r2SCAN+D3(BJ) run on trigonal AlIn5P4As2 in #156 finished: volume = 25 Å³ per atom
r²SCAN run on cubic Cu3SbS4 in #215, under uniaxial strain of -2.4% in the [111] direction finished: lowest optical phonon at the zone centre (negative if imaginary) = 73.18 cm⁻¹
HSE06 run on half-Heusler SnCuMg finished: density of states within about 0.2 eV of the Fermi level = 0.291 states/eV per atom, mean Fermi velocity = 11.72 10⁵ m/s
r2SCAN+D3(BJ)-ATM run on trigonal NbHfLaO6 in #163, under biaxial strain of -1% in the (0001) plane finished: volume = 14 Å³ per atom